Computed values

## A15 V3Pd, +0.5% uniaxial strain along [111]
HSE results
theoretical band gap Eg: 0.00 eV
experiment: unstrained V3Pd (A15, Pm-3n): band gap 0 eV (a metal, no gap)

## IrAgCoCu (P3m1, trigonal)
SevenNet-l3i5 (machine-learned potential) results
remark: without LO-TO splitting
ω_max(Γ): 285 cm⁻¹

## orthorhombic perovskite magnesium metagermanate
LAK results
electron effective mass m*: 0.40 m₀

## CaN6 (Fddd, orthorhombic), -2.4% biaxial strain in the (100) plane
DFT-LDA results
remark: doubtful
hole effective mass (harmonic mean over directions): 4.259 m₀

## BiTeSe3 (P21/m)
HSE results
remark: doubtful: it includes the strain energy of another functional's geometry
formation energy from the elements: -0.06 eV per atom

## Rb2ZnSnTe4 (I-42m), -1.5% uniaxial strain along [001], other dimensions held
r²SCAN results
hole effective mass (harmonic mean over directions): 0.699 m₀
elastic strain energy: 1.416 meV per atom
stress along the uniaxial loading direction (positive for tension): -0.812 GPa

## Cd5HgS5Te (P3m1, trigonal)
r²SCAN results
Voigt–Reuss–Hill shear modulus: 15.27 GPa
Hill Young's modulus EH: 41.99 GPa
single-crystal elastic constant C11: 77.83 GPa
single-crystal elastic constant C12: 48.44 GPa
single-crystal elastic constant C13: 40.59 GPa
single-crystal elastic constant C33: 87.12 GPa

## Sc3As2Se (P-3m1), +0.5% uniaxial strain along [11-20]
r²SCAN results
length of lattice vector a: 3.877 Å
cell length c: 9.493 Å
ρ: 4.872 g/cm³
average nearest-neighbor distance ⟨dNN⟩: 2.708 Å
smallest first-neighbour distance of scandium: 2.676 Å
longest Sc–neighbour distance in the first coordination sphere: 2.817 Å

## MnPd3Au4 (Immm, orthorhombic)
DFT-LDA results
density of states within about 0.2 eV of the Fermi energy: 0.387 states/eV per atom
spin polarisation near the Fermi level: -31.72 %
largest local magnetic moment (spin contribution): 3.914 μB

## LiNb13O33 (C2/m, monoclinic)
AM05 results
theoretical lowest direct bandgap: 2.323 eV

## Ag3Ga2BiSe6 (C2/m)
PET-OMAD-S (machine-learned potential) results
bulk modulus B0: 68 GPa

## Sc2HfTiRu2Co2 (P4mm, tetragonal), +1.12% shear strain between [001] and [110]
GGA-PBEsol results
magnetic moment per atom: 0.00 μ_B/atom

## Y7Ni2TeSe (Imm2, orthorhombic), +1% uniaxial strain along [001], other dimensions held
HSE results
elastic strain energy: 0.755 meV per atom
stress along the uniaxial loading direction (positive for tension): 0.879 GPa

## TlNbOBr4 (C2)
rev-vdW-DF2 results
V/N: 27.2 A^3/atom

## SnPt2Se6 (C2/m, monoclinic)
rSCAN results
remark: doubtful: it includes the strain energy of another functional's geometry
formation energy from the elements: -0.45 eV per atom

## Ag2Cu7 (Immm, orthorhombic)
r²SCAN results
bulk modulus B0: 138 GPa